| formula | case | method | remark | thermochemical threshold at 0 K [eV] |
|---|---|---|---|---|
| gas-phase ion-pair formation e⁻ + ZnCp2 → ZnCp⁺ + Cp⁻ + e⁻ | - | r²SCAN-D4//ωB97X-D3(BJ) | not checked against measurements | 8.44 |
| dissociative attachment process e + NbF$_2$Cl → Cl⁻ + NbF$_2$ in the gas phase | - | ωB97M-V//ωB97X-D3(BJ) | not checked against measurements | 0.84 |
| gas-phase dissociative ionization e⁻ + AlH2(NEtMe2) → AlH(NEtMe2)⁺ + H + 2 e⁻ | - | B2GP-PLYP-D3(BJ)//ωB97X-D3(BJ) | not checked against measurements | 8.46 |
| gas-phase dissociative ionization e⁻ + Rh(Me-amd)(C2H4)2 → Rh(C2H4)2⁺ + Me-amd + 2 e⁻ | Me-amd: N,N'-dimethylacetamidinato | PBE0-D3(BJ)//ωB97X-D3(BJ) | not checked against measurements; a ground state's spin is unsure | 10.01 |
| gas-phase dissociative electron attachment e⁻ + HNMe2 → NMe2 + H⁻ | parent molecule: dimethylamine | r²SCAN-D4//ωB97X-D3(BJ) | not checked against measurements | 3.01 |
| gas-phase DI channel e⁻ + SiHBr$_2$ → 2e⁻ + SiBr$_2$⁺ + H | - | PBE0-D3(BJ)//ωB97X-D3(BJ) | not checked against measurements | 11.18 |
| gas-phase ion-pair formation e⁻ + SnH3(vinyl) → SnH3⁻ + C2H3⁺ + e⁻ | - | r²SCAN-D4//ωB97X-D3(BJ) | not checked against measurements | 9.85 |
| gas-phase DI channel e⁻ + CH$_3$F → 2e⁻ + CH$_3$⁺ + F | - | B2GP-PLYP-D3(BJ)//ωB97X-D3(BJ) | this method's mean absolute error is over its lab check's limit | 14.39 |